- LaCoAl4 (Pmma, orthorhombic), temperature: 300, doping: 20: scattering in proportion to the density of states in r2SCAN with spin-orbit coupling Seebeck coefficient at 300 K and an electron concentration of 10²⁰ cm⁻³ with a scattering rate proportional to the density of states 31 uV/K, p-type Seebeck coefficient S (10²⁰ cm⁻³, 300 K, DOS-proportional scattering) 32 uV/K
- CoGa3 (P4_2/mnm, tetragonal), temperature: 300, doping: 20: scattering in proportion to the density of states in r2SCAN with spin-orbit coupling Seebeck coefficient at 300 K and an electron concentration of 10²⁰ cm⁻³ with a scattering rate proportional to the density of states -19 uV/K, p-type Seebeck coefficient S (10²⁰ cm⁻³, 300 K, DOS-proportional scattering) -20 uV/K